| formula | space group | system | functional | remark | result |
|---|---|---|---|---|---|
| aqueous cleavage of the Si-O bond of Si(OH)-O at a corner of the cube Si8O12, whose other corners bear H (a cluster model of SiO2) by HF with H3O⁺ | - | 3 further explicit waters, etchant at 1 mol/L, its parts already together, associative path | r2SCAN-D4/SMD//B3LYP-D4 | this method missed its lab check; the change with temperature is unreliable | log10 of the pseudo-first-order Eyring rate constant per bond in s⁻¹ at 80 °C and 1 mol/L preassociated etchant -1.4 |
| SiOCH model surface of methylated a-SiO2 (2.8 Si-CH3/nm², 1.4 OH/nm²) | - | reaction O-H* + Si(OH)(OtBu)3 → O-Si(OtBu)3* + H2O (Si(OH)(OtBu)3 = tris(tert-butoxy)(hydroxy)silane), 1.45 nm² cell, gas at 10 Pa | transition-state theory on rev-vdW-DF2//r2SCAN+rVV10 | this method missed its lab check on sticking probabilities; one patch of a glass that a learned potential made; the slab may have a lower form; with estimated vibrations | base-10 logarithm of the unimolecular rate constant from the adsorbed state in s⁻¹ at 250 °C -3.3 |
| pair of neutral Pd and Ag atoms in vacuum | - | lowest electronic state found, relative to the separate atoms | scalar-relativistic PBE0 | not checked against measurements | interaction energy at a separation of 1.4 Å 40.36 eV; interaction energy at a separation of 1.5 Å 25.85 eV; interaction energy at a separation of 1.6 Å 16.24 eV; interaction energy at a separation of 1.8 Å 5.861 eV; interaction energy at a separation of 2 Å 1.477 eV; interaction energy at a separation of 2.2 Å -0.338 eV |
| bulk InP (F-43m) in which Te substitutes for 6.25% of the P (N_Te = 1.2×10²¹ cm⁻³) | - | periodic array of neutral dopants, at the undoped r2SCAN+rVV10 lattice, no spin-orbit coupling | DFT (r2SCAN) | the same calculation in HSE06 missed its lab check | calculated band gap change of the undoped host at the same electron concentration in a jellium background -0.018 eV |
| interstitial O at the asymmetric 61.9° grain boundary (1 -5 5)/(-7 -1 1) (Σ17) in bcc Mo | - | site ranked 26 of 60 from the most stable by a learned potential, 0.71 solute atoms per nm² | DFT (r2SCAN) | - | smallest distance between an oxygen atom and any molybdenum atom 2.08 Å; Bader partial charge on the O solute -1.28 e; V_Voronoi(O solute) 10.6 Å3 |
| gaseous TeF5 | - | name: tellurium pentafluoride | ωB97M-V without VV10//ωB97X-D3(BJ) | not checked against measurements | isotropic static electronic polarizability 6.26 Å3 |
| gas-phase dissociative ionization e⁻ + WCp(CO)2(NO) → WCp(CO)2⁺ + NO + 2 e⁻ | - | - | PBE0-D3(BJ)//ωB97X-D3(BJ) | not checked against measurements; a ground state's spin is unsure | minimum energy thermochemically required for the reaction at 0 K 11.06 eV |
| ferroelectric Pca2_1 Hf0.5Zr0.5O2(111) film sandwiched between Ru(0001) electrodes under short-circuit conditions | - | 6 cation planes thick, ordered alloy, hcp Ru strained to fit the film, abrupt single-domain model, polarization counted from cubic fluorite, with 1/4 O added for each outermost cation at its top interface, polarized toward the top interface | PBEsol on r2SCAN+rVV10 geometries | the same calculation in HSE06 missed its lab check | electron Schottky barrier height with polarization pointing away from the interface 1.57 eV; electron Schottky barrier height with polarization pointing toward the interface 1.70 eV; hole Schottky barrier height with polarization pointing away from the interface 2.46 eV; p-type Schottky barrier with polarisation pointing towards the interface 2.33 eV |
| gaseous AsCl2 | - | name: arsenic dichloride | ωB97M-V//ωB97X-D3(BJ) | a ground state's spin is unsure | As 4p character of the added electron's orbital in the geometry-optimised anion 86 %; Cl 3p character of the added electron's orbital in the geometry-optimised anion 13 %; rms radius of the added electron's orbital at the anion equilibrium geometry 1.8 Å |
| formation of CHCHCHC* and adsorbed atomic carbon from CCHCHCHC* on rhodium (111) precovered with N at an areal density of 4.0 at./nm² | - | 1.01 nm² cell | r2SCAN+rVV10//rev-vdW-DF2 | the same calculation in rev-vdW-DF2 missed its lab check on clean surfaces' barriers; the layer rearranges into a higher form than its reference, and a lower one may exist; the slab's lower magnetic state isn't used | activation barrier for the back reaction starting from separately adsorbed products 0.88 eV |
| one adsorbed rhenium atom on the (0001) surface of Re | - | - | DFT-PBEsol | the same calculation in r2SCAN+rVV10 missed its lab check on barriers | activation energy for adatom hopping along the easiest direction 0.503 eV |
| polar orthorhombic (space group No. 29) HfO2 co-substituted with Al (6.25% of cation sites) and Y (6.25% of cation sites) plus compensating O-site vacancies (3.12% of O sites) | - | stress-free, one quasi-random Hf28Al2Y2O62 cell, uniform polarization reversal with oxygen crossing the cation planes, through Pbcm | DFT (r2SCAN) | the same calculation in r2SCAN+rVV10 missed its lab check; the polar phase is strongly distorted; real films switch at far lower fields | intrinsic coercive field for forward switching, from the steepest slope of the energy path 16.4 MV/cm; intrinsic coercive field from max. dE/dP along the path, backward switching 15.2 MV/cm |
| 4H-silicon carbide | No. 186 | complex of substitutional O on the C site and substitutional O on the C site, 4H polytype, charge +1, spin 1/2, on the hexagonal site of C and the hexagonal site of C, about C1 symmetry, nucleus: O with 3 Si at 1.81 to 1.87 Å, part of the defect, 3.91 Å from the atom with the most spin | r2SCAN on HSE06 geometries | this charge is never the stable one | ¹⁷O quadrupolar coupling constant CQ 6.58 MHz; net unpaired spin inside the atomic Voronoi polyhedron 0.005 electrons |
| gaseous Pd(acac) | - | name: (acetylacetonato)palladium | ωB97M-V without VV10//ωB97X-D3(BJ) | - | permanent electric dipole moment 0.04 D |
| one Cr atom on a free-standing 1H-MoSe2 sheet with a MoSe3 vacancy complex cut from the top side, three Se neighbours of the missing Mo being absent | - | where it lands from above, in a periodic sheet of 77 atoms | HSE06+rVV10 on r2SCAN+rVV10 geometries | - | HOMO energy relative to the vacuum level on the atom's side -5.74 eV; LUMO energy relative to the vacuum level on the atom's side -4.77 eV |
| solution-phase reaction HF + GeF(OH)2(SiH3) → GeF2(OH)2 + SiH4 (solvent: water) | - | undissociated molecules at 1 mol/L in pure water, no explicit solvent | DLPNO-CCSD(T)/CBS//B3LYP-D4 plus ωB97M-V/SMD solvation | checked against only a few measurements; the continuum hydrates HF too weakly | ΔrG(25 °C) -29.1 kJ mol⁻¹ |